rhombohedral Sb2Te3 (R-3m), B on Te's site, on the 6c site with 3 Sb neighbours at a mean 3.00 Å by DFT-HSE06 (remark: an unsure finite-size correction; spin-orbit coupling matters here, and is left out; may be too deep; a charge may not be stable; this method missed its lab check) => transition level above valence band (-1/-2) 0.21 eV, transition level below conduction band (-1/-2) 0.23 eV, transition level above valence band (-2/-3) 0.32 eV, transition level below conduction band (-2/-3) 0.11 eV
gas-phase EI fragmentation TaH₂F₂ + e⁻ → [TaHF₂]⁺ + H + 2e⁻ by CCSD(T)//ωB97X-D3(BJ) (remark: not checked against measurements) => thermochemical threshold energy at 0 K 11.20 eV
the gas-phase dissociation HfCl3I → HfCl3 + I by B2GP-PLYP-D3(BJ)//ωB97X-D3(BJ) (remark: not checked against measurements) => bond dissociation energy at 0 K 3.83 eV
an intermediate of the gas-phase reaction Si(OCH3)3(CH2CH2CH3) + Si(NH2)4 → Si(NH2)(OCH3)2(CH2CH2CH3) + Si(NH2)3(OCH3), singlet, with both the old and the new bonds; second reactant: a molecular model of an amino group; surface modeled: silicon nitride by ωB97X-D3(BJ) => Si-O distance (bond that the reaction forms) 1.95 Å, Si-O Mayer bond order (bond that the reaction forms) 0.52
aqueous half-reaction [Co(H3SiO4)(H2O)5]²⁺ + e⁻ ⇌ [Co(H3SiO4)(H2O)5]⁺, ligand, in any protonation state: silicate by ωB97M-V/SMD//B3LYP-D4 with no outer waters and a literature proton hydration energy (remark: this method missed its lab check; the method's mean absolute error on like measurements is 0.49 V) => standard reduction potential vs SHE 2.25 V
low-density amorphous InGaZnO₄ (5.24 g/cm³), O atom (bonded to 1 Ga and 3 Zn; 2.87 Å from the defect) at an O vacancy holding one H (charge -1; as H on metal; the missing O was bonded to 1 In, 1 Ga and 1 Zn; nearest metals Ga at 1.8 Å, Zn at 2.1 Å, In at 2.3 Å, Zn at 2.9 Å and Zn at 3.2 Å) by LAK on r2SCAN geometries (remark: such values missed their lab check; a learned potential made the glass; it may ionize in a larger cell; metals trap two of the electrons, and in HSE06 such forms are almost never as stable as charge +1) => quadrupole coupling C_Q of ¹⁷O -2.48 MHz
(111)-oriented CdF₂ surface, reaction Cd(hfac)* + F* + Hhfac(g) → Cd(hfac)2* + HF(g) at a top Cd atom (originally bonded to 7 F), 1.50 nm² cell by ωB97M-V//r2SCAN+rVV10 (remark: not checked against measurements) => reaction energy of the ligand's uptake -0.38 eV
Ce-doped monoclinic Hf₀.₅Zr₀.₅O₂ (P21/c) with 6.25% of cation sites substituted, clamped to the polar phase's (001) plane at +1% biaxial strain, in its own lowest orientation, one quasi-random Hf15Zr15Ce2O64 cell by r2SCAN+rVV10 (remark: not checked against measurements) => energy relative to the polar Pca21 film -23.3 meV per formula unit
Ca-Hg compound CaHg₃ (P6₃/mmc), r2SCAN structure by HSE06 + Boltzmann transport with a constant relaxation time (remark: the same calculation in r2SCAN missed its lab check on Hall coefficients for a constant mean free path; a component's sign depends on the scattering that is assumed) => ordinary weak-field Hall coefficient at 295 K (negative if electron-like) (field along a) -1.40 ×10⁻¹⁰ m³/C, ordinary weak-field Hall coefficient at 295 K (negative if electron-like) (field along c) 0.060 ×10⁻¹⁰ m³/C, ordinary weak-field Hall coefficient at 295 K (negative if electron-like) (averaged over directions) -0.910 ×10⁻¹⁰ m³/C
hydrogen-terminated silicon (111) surface with a single hydrogen atom on every outermost silicon atom, ordered monolayer of the alkene C6H12 (Si-H* + R-CH=CH2 → Si-CH2CH2R*, R = butyl), 3.13 molecules per nm², 2 per cell by r2SCAN+rVV10 on rev-vdW-DF2 geometries (remark: this kind of calculation missed its lab check; such changes were mostly too negative) => change in work function on coating (the step in the vacuum level, with no band bending) -0.61 eV
gas-phase EI fragmentation BCl₂ + e⁻ → [BCl]⁺ + Cl + 2e⁻ by r2SCAN-D4//ωB97X-D3(BJ) (remark: not checked against measurements) => thermochemical threshold energy at 0 K 13.45 eV
polar orthorhombic (Pca21) HfO₂ with Si on 6.25% of the cation sites, (111) film at +1% biaxial strain, one quasi-random Hf30Si2O64 cell by DFT-r2SCAN (remark: not checked against measurements) => mean static permittivity (at fixed strain) 26.2, static permittivity normal to the film (at fixed strain) 24.8, mean optical permittivity 4.59, static permittivity along the long axis a (at fixed strain) 19.1, static permittivity along b (at fixed strain) 29.0, static permittivity along the polar axis c (at fixed strain) 30.5
clean NiSi(010) (Pnma setting, b the shortest axis), Cl atom (bonded to Mo) of intact adsorbed MoCl5, coverage 0.89 per nm² by RPBE ΔSCF on r2SCAN+rVV10 geometries (remark: its lab check passed, but had no case like this; the thin slab distorts; the surface is metastable, as it has a lower form; partly dissociated, with a bond stretched by over 18%; at best metastable, as a reacted form is lower; a charge-transfer final state, so the main line may lie higher) => core-level Cl 2p3/2 binding energy (from the Fermi level, calibrated to one measured line) 197.64 eV
aqueous cleavage of the Ge-O bond of GeH(GeH3)2-OH (a cluster model of germanium) by HF with H3O⁺, 3 further explicit waters, etchant at 1 mol/L, its parts already together, associative path by r2SCAN-D4/SMD//B3LYP-D4 (remark: this method missed its lab check; rough, as its top isn't a saddle) => Gibbs energy barrier at 25 °C (largest rise from the reactants or any minimum reached first) 18.6 kJ/mol, log10 of the Eyring rate per bond in s⁻¹ (25 °C, 1 mol/L of preassociated etchant) 9.5
metal-insulator-metal stack of amorphous HfO₂ and amorphous SiO₂ with TiN(001) electrodes (oxygen excess of 1.7 nm⁻²), model's 3 O atoms bonded to three Hf in the amorphous SiO2 in a stack by PBEsol on r2SCAN geometries (remark: atoms' shifts narrowly missed their lab check; one small model of the interface; the shift's zero is unsure by a few tenths of an eV; includes this model's interface dipole) => mean initial-state O 1s binding-energy shift (relative to the mean line 3 to 5.5 Å from the metal in the amorphous HfO2) 0.00 eV, lowest initial-state O 1s binding-energy shift (relative to the mean line 3 to 5.5 Å from the metal in the amorphous HfO2) -0.14 eV, highest initial-state O 1s binding-energy shift (relative to the mean line 3 to 5.5 Å from the metal in the amorphous HfO2) 0.14 eV
Ga₂O₃ with an amorphous structure, Ga atom (neighbours O at 1.85, 1.85, 1.86 and 1.89 Å; nearest metal Ga at 3.02 Å; 4.64 Å from the defect) at an O vacancy holding one H (charge 0; as H on metal; the missing O was bonded to 3 Ga; nearest metals Ga at 1.8 Å, Ga at 2.0 Å, Ga at 2.1 Å, Ga at 3.2 Å and Ga at 3.4 Å) by DFT-r2SCAN (remark: not checked against measurements; a learned potential made the glass; this method's Ga and In couplings were 30 to 70% too small in two measured radicals; the isotropic part lacks core polarization; this form is never the stable one in HSE06) => isotropic ⁶⁹Ga hyperfine coupling 56.1 MHz, principal ⁶⁹Ga hyperfine value (smallest in size) 54.0 MHz, principal ⁶⁹Ga hyperfine value (middle in size) 54.0 MHz, principal ⁶⁹Ga hyperfine value (largest in size) 60.3 MHz